scalar-relativistic ωB97M-V run on an isolated pair of neutral C and Au atoms, lowest electronic state found, spin-unrestricted (remark: unlike r2SCAN's) finished: number of excess majority-spin electrons at a distance of 0.5 Å = 1
HSE06 on r2SCAN geometries run on R3m InGaZnO4 with 11.1% of the Zn atoms replaced by Ge (1.4×10²¹ cm⁻³), Ga and Zn on separate crystal planes, periodically arranged neutral dopants, cell fixed to the undoped r2SCAN one, spin-orbit interaction omitted (remark: this method missed its lab check) finished: height of the Fermi level above the valence band top = 4.716 eV, absorption-edge blueshift = 1.728 eV, electron conductivity effective mass = 0.568 m_0, bare plasma energy = 2.57 eV
r2SCAN run on rutile germanium dioxide (space group P4_2/mnm, tetragonal), V_O-V_O complex, most stable configuration of each charge state (remark: not checked against measurements) finished: algebraically smallest eigenvalue of P_ij, the elastic dipole tensor, in the 0 charge state (positive if the crystal expands) = -7.8 eV, middle principal value of the elastic dipole tensor P_ij at q = 0 (positive = expands the crystal) = 5.1 eV, largest principal value of the elastic dipole tensor in charge state 0 (positive for lattice expansion) = 9.3 eV
harmonic transition-state theory on rev-vdW-DF2 run on CH3CHNHCH3* → CH3CNHCH3* + H* step on the Ni-terminated δ-Ni2Si(100) slab (axes b < a < c) (remark: this method missed its lab check on barriers) finished: 200 °C forward rate constant, log10(k/s⁻¹) = 7.1, 300 °C forward rate constant, log10(k/s⁻¹) = 8.3, 400 °C forward rate constant, log10(k/s⁻¹) = 9.2, 300 °C reverse rate constant per site at unit coverages, log10(k/s⁻¹) = 8.5
r2SCAN-D4//ωB97X-D3(BJ) run on dipolar dissociation (DD) channel e⁻ + ScOBr → O⁻ + [ScBr]⁺ + e⁻ (gas phase) (remark: not checked against measurements) finished: thermodynamic threshold (T = 0 K) = 12.29 eV
transition-state theory on ωB97M-V//r2SCAN+rVV10 run on Si(100)-(2×1):H with one H per dimer atom, reaction Si-H* + HfCp2Cl2 → Si-Cl* + HfH(C5H5)2Cl (HfCp2Cl2 = dichlorobis(cyclopentadienyl)hafnium), 1.18 nm² surface unit cell, gas-phase pressure of 10 Pa (remark: r2SCAN+rVV10 missed its lab check on sticking probabilities) finished: Arrhenius activation energy of the reaction from the adsorbed state at 250 °C = 1.40 eV, log10(k/s⁻¹) from the adsorbed state at 250 °C = -1.3, log k_b (base 10, backward reaction, s⁻¹) at 250 °C = 6.6, log10 γ (γ = reaction probability per collision) at 250 °C = -12.8
r2SCAN run on amorphous phase of In-Ga-Zn-O with 1:1:2 cation stoichiometry, In atom (neighbours O at 2.11, 2.11, 2.11 and 2.17 Å; nearest metal Zn at 3.07 Å; 2.05 Å from the defect) with the most spin in its sphere at an O vacancy (charge +1; the missing O was bonded to 1 In, 1 Ga and 2 Zn; nearest metals Zn at 1.8 Å, In at 2.0 Å, Zn at 2.3 Å, Ga at 2.5 Å and Zn at 3.2 Å) (remark: not checked against measurements; a learned potential made the glass; it may ionize in a larger cell; this method's Ga and In couplings were 30 to 70% too small in two measured radicals; the isotropic part lacks core polarization; this form is never the stable one in HSE06) finished: isotropic hyperfine parameter a for In-115 = 2302 MHz, principal hyperfine parameter A_ii of ¹¹⁵In (smallest in magnitude) = 2250 MHz, A_mid(¹¹⁵In) (hyperfine principal value of intermediate magnitude) = 2255 MHz, ¹¹⁵In A-tensor principal value (largest by absolute value) = 2400 MHz
RPBE run on H at the Σ5 (001) twist grain boundary in bcc Mo, one solute atom per 0.99 nm² (remark: only its sign in r2SCAN was checked against measurements) finished: change in ideal work of separation per segregant atom, Rice-Wang thermodynamic model, segregant at its most favourable site on either fracture surface (negative if embrittling) = -0.49 eV
rev-vdW-DF2//r2SCAN+rVV10 run on a-Al2O3 with a surface OH coverage of 7.2 per nm², reaction [C5H7O2]* + Mo(PhEt)2 → [C5H7O2]Mo(PhEt)* + PhEt (Mo(PhEt)2 = bis(ethylbenzene)molybdenum) at a full inhibitor layer of acetylacetone (enol) (bound by Hacac + OH* → C5H7O2* + H2O; 3.6 per nm²), less one molecule per cell,, simulation cell cross-section 1.11 nm² (remark: not checked against measurements; a lower path may exist; from a constrained structure, not a true saddle; one patch of a glass that a learned potential made; the slab has a lower form) finished: saddle-point energy relative to the isolated reactants = 2.39 eV
r2SCAN+rVV10 run on atomic F adsorbed on bare wurtzite ZnO(10-10), adsorbate loading of 0.75 per nm² (remark: a self-trapped state could be lower; the gap nearly closes, so it's sensitive to the cell and method) finished: net atoms-in-molecules (Bader) charge on the adsorbate = -0.76 e, shift in the local vacuum level above the surface upon adsorption = 0.39 eV, unsigned net spin moment of the adsorbate by Hirshfeld population analysis = 0.00 μB
r2SCAN run on the Σ43 (761)[-111] symmetric tilt grain boundary in fcc Ir finished: d_min(Ir-Ir) = 2.48 angstrom
r2SCAN+rVV10 run on pristine hexagonal La2O3(0001), reaction La(HCOO)2* + HCOOH(g) → La(HCOO)3* + H* (on O) at a top La atom (originally bonded to 6 O), 1.20 nm^2 surface supercell (remark: not checked against measurements) finished: reaction energy of ligand uptake = -2.18 eV